{"compound": "BeCd2SeTe2", "space_group": "I-4m2", "system": "(100) surface, 6.4 Å thick film", "method": "DFT (PBEsol)", "E_vac − E_CBM [eV]": 4.0}
{"compound": "Cr5Te4Se4", "space_group": "C2/m", "method": "optB88-vdW", "electronic DOS in a window of about ±0.4 eV centered on the Fermi energy [states/eV per atom]": 0.407, "spin polarization P close to the Fermi level [%]": 76.26, "maximum site-projected spin moment [μB]": 3.128}
{"compound": "Mg2Al2Se3Te2", "space_group": "P-3m1", "system": "v_Te⁰ defect, 63-atom host supercell, chemical potentials taken from the elemental phases", "method": "HSE06+D3(BJ)", "remark": "doubtful: it includes the strain energy of another functional's geometry", "E_f [eV]": 3.6}
{"compound": "NbMo2Si6", "space_group": "C222", "system": "Hf_Mo defect, 1-in-8 replacement", "method": "GAM", "remark": "doubtful: the average over energy may be far from the value at the Fermi level itself, and can even change the other way", "electronic DOS in a window of about ±0.4 eV centered on the Fermi energy [states/eV per atom]": 0.304}